Calculations on ZnTe:In (F-43m, N_In = 5.6×10²⁰ cm⁻³, 3.12% of Zn sites) (neutral dopants in a periodic supercell, lattice constants fixed at the undoped r2SCAN+rVV10 values, without SOC) with LAK on r2SCAN geometries (remark: not checked against measurements) yield a calculated mean position of the majority-spin In s level in the band gap with respect to the valence band top of 1.79 eV, a calculated onset of the majority-spin In s-derived gap state above the VBM of 1.49 eV, a calculated top of the spin-majority In s states within the gap relative to the valence band maximum of 1.87 eV, a filling of the majority-spin indium s level in the gap of 100 % and a fraction on the indium atom of the majority-spin In s level in the gap of 32 %.
Calculations on In-doped ZnTe (F-43m, 6.25% of Zn sites substituted, 1.1×10²¹ cm⁻³) (neutral dopants in a periodic supercell, lattice constants fixed at the undoped r2SCAN+rVV10 values, without SOC) with LAK on r2SCAN geometries (remark: not checked against measurements; its carriers are neither clearly free nor bound) yield a calculated mean position of the majority-spin In s level in the band gap with respect to the valence band top of 1.76 eV, a calculated onset of the majority-spin In s-derived gap state above the VBM of 1.53 eV, a calculated top of the spin-majority In s states within the gap relative to the valence band maximum of 1.84 eV, a filling of the majority-spin indium s level in the gap of 100 % and a fraction on the indium atom of the majority-spin In s level in the gap of 32 %.